| formula | symmetry | theory | result |
|---|---|---|---|
| MgMnSnCl6 | P-31c, No. 163 | r2SCAN+U+rVV10 | electron density of states mass 2.0 m_e; effective density of conduction states at 300 K 7e+19 per cm³; distance to the next conduction band of its spin 0.10 eV; hole mass 1.1 m_e; hole density of states mass 1.7 m_e; effective density of valence states at 300 K 5.5e+19 per cm³ |
| In2CrPuO8 | Cmmm | r²SCAN | electron density of states mass 2.4 m_e; effective density of conduction states at 300 K 9.3e+19 per cm³; distance to the next conduction band of its spin 0.12 eV; distance to the conduction bottom of the other spin 0.93 eV; hole mass 2.7 m_e; hole density of states mass 1.8 m_e |